We ran r2SCAN+rVV10 on niobium cluster containing 6 atoms, supported on aluminum(111) (lowest flat-lying form) and found that its min. d(Nb–Nb), intracluster is 2.29 angstrom, its shortest interatomic distance to Al in the surface is 2.62 angstrom, its total Hirshfeld spin moment of the cluster is 0.7 Bohr magnetons and its energy to detach the cluster from the support with its shape held frozen (positive if bound) is 14.29 eV.

When carbon on the hafnium site near the interface of a-HfO₂ on a-SiO₂ (0.1 Å into the amorphous SiO2 from interface 2, at a site bonded to 7 O, Fermi level at the VBM of amorphous HfO2, against graphite and hcp Hf) is calculated with HISS (remark: one site in one model; includes a wider rearrangement of the stack; not converged with the cell's size; a hybrid's energy for a metal is a doubtful reference; not checked against measurements), the formation energy, charge state 0 is 8.33 eV, the formation energy, charge state -1 is 13.60 eV, the formation energy, charge state -2 is 16.92 eV, the formation energy, charge state -3 is 22.86 eV and the formation energy, charge state -4 is 27.71 eV.

We ran RPBE//r2SCAN+rVV10 on the etch reaction MgCl2(s) + CH3COOH(g) → MgCl(CH3COO)(g) + HCl(g) of solid MgCl₂ (R-3m) (remark: only r2SCAN+rVV10 has a lab check's verdict) and found that its overall reaction energy, normalised to the number of atoms removed is 1.36 eV.

When Ag on Hf's site in HfO2 (P42/nmc) is calculated with r2SCAN with HSE06 band edges (remark: less sure for a partly filled d or f shell; the host's gap may be too narrow), the (4-/3-) charge transition level above the VBM is 5.74 eV and the (4-/3-) charge transition level below the CBM is 0.63 eV.

We ran DD-PBE0 on HSE06 geometries on Ga on Al's site next to interstitial N in wurtzite AlN (P63mc) (charge +1, spin 1, about Cs symmetry) and found that its summed spin population Σρ(Al) is 0.12 electrons, its summed spin population Σρ(Ga) is 0.03 electrons and its summed spin population Σρ(N) is 1.85 electrons.

We ran LAK with a full core hole on r2SCAN geometries on an O atom (neighbours Zn at 1.89 Å (which has 4 O), Zn at 1.91 Å (4 O), In at 2.13 Å (6 O)) in amorphous mixed oxide of indium, gallium and zinc in the atomic proportions 1:1:2 (defect-free, quenched sample 8, 1 eV broadening, energy scale calibrated to ZnO's measured peak) (remark: such values missed their lab check; a learned potential made the glass) and found that its O K-edge absorption onset at a cross section of 0.25 Mb is 531.78 eV, its absorption-weighted mean photon energy ⟨E⟩ at the O K edge from 528 to 548 eV is 538.22 eV, its O K-edge NEXAFS peak position (1st of 2) is 533.6 eV and its energy of the 2nd of 2 maxima in the oxygen K-edge X-ray absorption spectrum is 537.0 eV.

We ran r2SCAN+rVV10//rev-vdW-DF2 on SiH(ads) on Ir(100) (remark: the same calculation in rev-vdW-DF2 missed its lab check) and found that its formation energy ΔE_f with respect to gaseous SiH₄ and H₂ is -3.31 eV.

When the reaction CNH2* → NH2* + C* on Al-terminated D023-ZrAl3(110) is calculated with harmonic transition-state theory on r2SCAN+rVV10//rev-vdW-DF2 (remark: the same calculation in rev-vdW-DF2 missed its lab check on barriers), the log10 of the rate constant of the forward reaction in s⁻¹ at 200 °C is 7.0, the log10 of the rate constant of the forward reaction in s⁻¹ at 300 °C is 8.0, the log10 of the rate constant of the forward reaction in s⁻¹ at 400 °C is 8.8 and the base-10 logarithm of the per-site reverse rate constant in s⁻¹ at 300 °C and unit coverages is -3.9.

When a Si vacancy near the interface of nitrided SiO2 on the polar faces of 4H-SiC (1.3 Å into the 4H-SiC from interface 2, the C face, (000-1), of 4H-SiC against nitrided SiO2, at a site bonded to 2 C + 2 N) is calculated with r²SCAN (remark: one site in one model; includes a wider rearrangement of the stack; the same calculation in HSE06 missed its lab check), the Fermi level above the 4H-SiC VBM at which charge states 0 and -1 have equal formation energy is 1.76 eV and the Fermi level above the 4H-SiC VBM at which charge states -1 and -2 have equal formation energy is 2.59 eV.

We ran HSE06 (partly with r2SCAN force constants) + T-matrix and Boltzmann transport on Cu incorporated on the C sublattice (CuC) in 3C-SiC (neutral, 3 unpaired electrons, 1e20 defects/cm³) (remark: the same calculation in r2SCAN missed its lab check; leaves out scattering by the defect's spin or reorientation; may not be converged in the phonon mesh; from a small supercell, whose images affect the defect strongly) and found that its lattice thermal conductivity κ_L at 300 K in the mass-only approximation for defect scattering is 264 W/(m·K) and its lattice thermal conductivity at 300 K with defect scattering from force-constant changes only is 262 W/(m·K).

When an O atom (bonded to 2 In, 1 Ga and 1 Zn; 3.20 Å from the defect) at an O vacancy with one H 3.5 Å away (charge -1; as H on metal; the missing O was bonded to 1 Ga and 3 Zn; the metals nearest to the vacant site are Zn at 1.5 Å, Ga at 1.7 Å, Zn at 2.0 Å, In at 3.3 Å and Ga at 3.5 Å) in amorphous mixed oxide of indium, gallium and zinc in the atomic proportions 3:2:1 is calculated with LAK on r2SCAN geometries (remark: such values missed their lab check; a learned potential made the glass; metals trap two of the electrons, and in HSE06 such forms are almost never as stable as charge +1), the ¹⁷O quadrupolar coupling constant C_Q is -2.09 MHz.

When Be on Zr's site in ZrO2 (P42/nmc) is calculated with r²SCAN, the d_min(Be–O), q = +2 is 1.62 angstrom and the magnitude of the Be displacement from its lattice site for defect charge +2 is 0.68 angstrom.

We ran RPBE on rescaled r2SCAN geometries on an unsupported 1.19-nm-thick nanosheet with (101̄0) faces, made of Re (#194) (10 atomic layers, both faces Re-terminated and cut 0.80 Å above the next layer, 300 K, current along [0001]) (remark: not checked against measurements) and found that its width-normalized ballistic conductance is 16.0 G₀/nm, its specific ballistic conductance G_b/A is 1.03 ×10¹⁵ S/m², its ballistic conductance per unit area relative to bulk is 0.689 and its bulk-normalized conductivity (CRTA, same τ as bulk) is 0.442.

We ran r2SCAN with semicore states on an O atom (bonded to 3 Ga at 1.85 to 1.93 Å) in non-crystalline Ga-Zn oxide of metal composition Ga:Zn = 2:1 (defect-free, quenched sample 4) (remark: such values missed their lab check; a learned potential made the glass) and found that its ¹⁷O quadrupolar coupling constant C_Q is 5.10 MHz.

We ran r2SCAN+rVV10//rev-vdW-DF2 on the reaction Ni(CH3N(CH3)CH2C(CH3)O)(dmap)* → Ni(dmap)* + CH3N(CH3)CH2C(CH3)O* on Al-terminated Ni2Al3(10-11) (dmap: 1-dimethylamino-2-propoxide) (remark: this method puts whole depositions too far uphill; a bond is so stretched that an adsorbate may be little more than its pieces) and found that its reaction energy at infinite separation of the adsorbed species is -1.12 eV.

We ran rev-vdW-DF2 on the band of the antisymmetric C-H stretch of CH3 bonded to C (one mode per cell) at the reacting site after the step Hf-O-H* + ZnEt2 → Hf-O-ZnEt* + C2H6 (earlier: HfCl4 binds at O-H and loses Cl as HCl, then H2O replaces the grafted group's Cl with OH, releasing HCl (three times)) on α-cristobalite SiO2(101) with 4.9 single silanols per nm² (1.6 nm² cell) (remark: such values missed their lab check in r2SCAN+rVV10; the product may have lower forms) and found that its harmonic vibrational frequency is 3007 cm^-1.